Computed values

At the GGA-PBE level, the (010) facet of ordered Hf₀.₅Zr₀.₅Si (space group Pmc2₁) (10.6 Å slab) shows a surface energy of 2.26 J/m2.

At the optB86b-vdW level, the (110) facet of Mn₂Fe₂Co (space group C2/m) (11.1 Å slab) (remark: doubtful: it includes the strain energy of another functional's geometry) shows a surface energy of 3.15 J/m2.

According to r²SCAN, the (11-20) facet of AlCu (space group R-3m) (8.3 Å slab) (remark: doubtful: it includes the strain energy of another functional's geometry) has a surface energy of 1.30 J/m2.

According to GGA-PBEsol, the (110) facet of zinc-blende gallium(III) nitride (11.2 Å slab) (remark: doubtful: it includes the strain energy of another functional's geometry) has a surface energy of 2.01 J/m2.

At the RPBE+D3 level, the (10-10) facet of In₃Al₃P₃Sb₂As (space group P31m) (12.6 Å slab) (remark: doubtful: it includes the strain energy of another functional's geometry) shows a surface energy of 0.34 J/m2.

At the r²SCAN+rVV10 level, the (001) surface of Al2Cu (space group C2/m) (9.0 Å film) (remark: doubtful: it includes the strain energy of another functional's geometry) shows a surface energy of 0.98 J/m2.

At the r²SCAN level, the (11-20) facet of MgZn₂Se₃ (space group P3m1) (4.1 Å slab) shows a surface energy of 0.37 J/m2.

According to r²SCAN, the (100) facet of C11b niobium disilicide (8.2 Å slab) has a surface energy of 2.36 J/m2.

At the GGA-PBE level, the (11-20) facet of dimolybdenum nitride (Mo₂N) (space group R-3m) (5.8 Å slab) shows a surface energy of 2.56 J/m2.

At the PW91 level, the (010) facet of TiIrO₄ (space group P2₁/c) (6.9 Å slab) (remark: doubtful: it includes the strain energy of another functional's geometry) shows a surface energy of 1.47 J/m2.

According to GGA-PBE, the (11-20) facet of Al₂AsBi (space group P3m1) (6.4 Å slab) has a surface energy of 0.39 J/m2.

According to vdW-DF2, the (110) surface of LiGaSe2 (space group I-42d) (4.2 Å film) (remark: doubtful: it includes the strain energy of another functional's geometry) has a surface energy of 0.35 J/m2.

According to GGA-PBE, the (100) facet of PdAg₃ (space group Pnnm) (5.0 Å slab) has a surface energy of 0.87 J/m2.

According to GGA-PBEsol, the (11-20) facet of RuNi (space group R-3m) (5.2 Å slab) has a surface energy of 2.96 J/m2.

According to PW91, the (110) facet of PbBi (space group P4/mmm) (10.0 Å slab) (remark: doubtful: it includes the strain energy of another functional's geometry) has a surface energy of 0.33 J/m2.

According to MACE-MPA-0 (machine-learned potential), the (11-20) facet of WC-type molybdenum phosphide (9.7 Å slab) has a surface energy of 2.25 J/m2.